Computed values

Q: What does GGA-PBEsol give for tetragonal SrRuP (space group P4/nmm) (remark: without LO-TO splitting)?
A: The top zone-centre optical mode is 370 cm-1.

Task: estimate the GGA-PBEsol result for hexagonal CoIn₆Bi₂ (space group P6̄2m) (remark: without LO-TO splitting).
Answer: top zone-centre optical mode 175 cm-1

Q: What does MACE-MPA-0 (machine-learned potential) give for tetragonal Mo₂IrNiGe₂ (space group P4̄m2) (remark: without LO-TO splitting)?
A: The top zone-centre optical mode is 245 cm-1.

Task: estimate the GGA-PBEsol result for hexagonal NbCu₂ (space group P6/mmm) (remark: without LO-TO splitting).
Answer: top zone-centre optical mode 253 cm-1

Q: What does PET-OMat-S (machine-learned potential) give for Sr2Ni2As2N (space group C2/m) (remark: without LO-TO splitting)?
A: The top zone-centre optical mode is 741 cm-1.

Task: estimate the MACE-MPA-0+D3(BJ) (machine-learned potential) result for trigonal CaSnTeO₆ (space group P312) (remark: without LO-TO splitting).
Answer: top zone-centre optical mode 654 cm-1

Task: estimate the PET-OMat-S (machine-learned potential) result for trigonal HfTa₂NbN₄ (space group P3m1) (remark: without LO-TO splitting).
Answer: top zone-centre optical mode 648 cm-1

Task: estimate the MACE-MPA-0 (machine-learned potential) result for orthorhombic TaPt₂Si₃ (space group Pmc2₁) (remark: without LO-TO splitting).
Answer: top zone-centre optical mode 354 cm-1

Q: What does PET-OMat-S+D3(BJ) (machine-learned potential) give for rhombohedral Sr₂SeBr₂ (space group R3̄m) (remark: without LO-TO splitting)?
A: The top zone-centre optical mode is 174 cm-1.

Q: What does GGA-PBEsol give for tetragonal Mg₂IrSi₂ (space group P4/mbm) (remark: without LO-TO splitting)?
A: The top zone-centre optical mode is 467 cm-1.

Q: What does GGA-PBEsol give for HfZr2N (space group Cmc21) (remark: without LO-TO splitting)?
A: The top zone-centre optical mode is 531 cm-1.

Task: estimate the PET-OMat-S (machine-learned potential) result for tetragonal LaZrPd₂ (space group P4/mmm) (remark: without LO-TO splitting).
Answer: top zone-centre optical mode 157 cm-1

Task: estimate the PET-MAD-S 1.6 (machine-learned potential) result for tetragonal RbCuFCl₂ (space group I4/mcm) (remark: without LO-TO splitting).
Answer: top zone-centre optical mode 415 cm-1

Q: What does GGA-PBEsol give for Pb3ZnSTe3 (space group Amm2) (remark: without LO-TO splitting)?
A: The top zone-centre optical mode is 218 cm-1.

Q: What does PET-OMat-S (machine-learned potential) give for monoclinic Sr₄Mg₃Zn₂ (space group C2/m) (remark: without LO-TO splitting)?
A: The top zone-centre optical mode is 211 cm-1.

Task: estimate the SevenNet-0+D3(BJ) (machine-learned potential) result for rhombohedral LaAgSeTe (space group R3̄m) (remark: without LO-TO splitting).
Answer: top zone-centre optical mode 158 cm-1